Computed values

Formula	System	Method	Remark	log10 of the vapor pressure in Pa at 25 °C	log10 of the vapor pressure in Pa at 50 °C	log10 of the vapor pressure in Pa at 100 °C	log10 of the vapor pressure in Pa at 150 °C	Sublimation point at 1 Torr [K]
solid Ru(C6H5O)(C5H5) (C6H5O has SMILES [O-]C=C1C=CC=C1)	molecular crystal, space group P212121, 4 formula units per primitive cell, hypothetical packing copied from the Fe analogue	PBE0-D4//rev-vdW-DF2	the same calculation in rev-vdW-DF2 missed its lab check on differences between like compounds; melting and decomposition are ignored; this method overstates metal-organics' vapor pressures, on average over tenfold	1.0	2.1	4.0	5.3	323